Within r2SCAN+rVV10 with HSE06 band edges, a hexagonal WC(10-10)/orthorhombic Sb2Se3(100) stack (remark: this method failed a lab check: a barrier's change between two metals on one substrate) is found to have a ΦBn of 1.04 eV and a ΦBp of 0.30 eV.
monolayer α-In2Se3 (octahedral In down) on Pd(110) was studied in r2SCAN+rVV10 with HSE06 band edges (remark: this method failed a lab check: a barrier's change between two contacts, against spectra), where its ΦBn equals -0.21 eV and its ΦBp equals 1.748 eV.
the Rh(100)/monolayer PtSe2 junction was studied in r2SCAN+rVV10 with HSE06 band edges (remark: this method failed a lab check: a barrier's change between two contacts, against spectra), where its ΦBn equals 1.107 eV and its ΦBp equals 0.634 eV.
Rh on AlN(10-10) was studied in r2SCAN with HSE06 band edges (remark: this method failed its lab check), where its ΦBn equals 3.08 eV and its ΦBp equals 2.53 eV.
Within r2SCAN with HSE06 band edges, the diamond(001)–Rh2Sn interface (remark: this method failed its lab check) is found to have a ΦBn of 4.41 eV and a ΦBp of 0.89 eV.
Within r2SCAN+rVV10 with HSE06 band edges, the LaInO3(100)/Au(111) interface is found to have a ΦBn of 2.01 eV.
Within r2SCAN with HSE06 band edges, the AlN(000-1)–Mg2La interface (remark: this method failed its lab check) is found to have a ΦBn of 1.79 eV and a ΦBp of 3.81 eV.
a tetragonal CoPt(100)/SiC(110) (F-43m) stack was studied in r2SCAN+rVV10 with HSE06 band edges (remark: this method failed a lab check: a barrier's change between two metals on one substrate), where its ΦBn equals 0.82 eV and its ΦBp equals 1.40 eV.
Within r2SCAN+rVV10 with HSE06 band edges, a rhombohedral PdCoO2(0001)/monoclinic Cu2GeS3(010) stack (remark: this method failed a lab check: a barrier's change between two metals on one substrate) is found to have a ΦBn of 0.42 eV and a ΦBp of 0.81 eV.
Within r2SCAN with HSE06 band edges, PtCoO2 on c-BN(110) (remark: this method failed its lab check) is found to have a ΦBn of 4.58 eV and a ΦBp of 1.20 eV.
the InGaP2(001)–Ti3Rh5 interface was studied in r2SCAN with HSE06 band edges (remark: this method failed its lab check), where its ΦBn equals 0.72 eV and its ΦBp equals 1.01 eV.
Within r2SCAN with HSE06 band edges, the InAlP2(001)–V interface (remark: this method failed a lab check: a barrier's change between two contacts on one III–V crystal; this method failed a lab check: a barrier's change between two nitrides or other such compounds on Si or Ge) is found to have a ΦBn of 1.07 eV and a ΦBp of 1.16 eV.